Calculated properties

Crystal & Symmetry & Case & Functional & Isotropic ¹⁴N hyperfine coupling a [MHz] & Axial ¹⁴N hyperfine coupling b (A∥ = a + 2b) [MHz] & Quadrupole coupling eQVzz/h of ¹⁴N [MHz] & Net spin on the atom (in its Voronoi cell) [electrons] \\
\hline
wurtzite AlN & P63mc & Ga on Al's site next to Li on Al's site, charge 0, spin 1, about Cs symmetry, nucleus: N with 3 Al at 1.89 to 1.92 Å and 1 Li at 2.21 Å, with the most spin & DD-PBE0 on HSE06 geometries & 9.87 & 17.4 & 5.56 & 0.748 \\